Crystal & Space group & System & Functional & Result \\
\hline
orthorhombic Al$_3$GaP$_2$As$_2$ & Amm2, no. 38 & uniaxial [100] strain of -1.6% & DFT-r2SCAN & E(ε) − E(0) 2.304 meV/atom; tension-positive uniaxial stress -2.148 GPa \\
monoclinic AuAg$_2$ & C2/m, no. 12 & -1.5% biaxial strain parallel to (001) & EAM (force field) & E(ε) − E(0) 3.387 meV/atom; average in-plane stress (tensile positive) -2.231 GPa \\
orthorhombic Ga$_3$AlP$_2$As$_2$ & Fmm2, no. 42 & +1.8% [010]/[001] shear strain & DFT (LDA) & E(ε) − E(0) 1.289 meV/atom; τ$_{shear}$ 1.083 GPa \\
Cs2MgH4 & I4/mmm & -2.4% biaxial strain in the (100) plane & MACE-MPA-0 (machine-learned potential) & E(ε) − E(0) 3.341 meV/atom; average in-plane stress (tensile positive) -1.199 GPa \\